First-principles data

Task: estimate the r2SCAN result for Ga$_{2}$Al$_{4}$O$_{9}$ (P-3c1).
Answer: modulus of elasticity in shear 139 GPa and modulus of elasticity 352 GPa

Task: estimate the HSE06 result for CaMgAl2Si2N6 (Pc).
Answer: computed band gap 5.17 eV

Task: estimate the HSEsol result for Ca$_{2}$SiSe$_{4}$ (Pnma).
Answer: E$_{form}$ -1.51 eV per atom

Q: What does r²SCAN+rVV10 give for a neutral Sb vacancy in BiSbSe3 (R3m) (Sb-rich)?
A: The formation enthalpy is 1.43 eV.

Task: estimate the r²SCAN, with faces that a learned potential relaxed and DFT didn't result for SnSi2P3 (P4/m).
Answer: nanoparticle formation energy ΔE$_{f}$ at a size of 5 nm, using slab models relaxed only with a machine-learned interatomic potential 0.054 eV per atom

Task: estimate the r²SCAN+rVV10 result for Ba$_{5}$Bi$_{2}$S$_{2}$ (Cmc2$_{1}$).
Answer: atomic volume 40.8 Å3/atom

Task: estimate the HSE06 result for Sn3Ta2O8 (C2/c).
Answer: atomic volume 15.4 Å3/atom

Q: What does r²SCAN+rVV10 give for KGaTe$_{2}$ (I4/mcm)?
A: The atomic volume is 31.5 Å3/atom.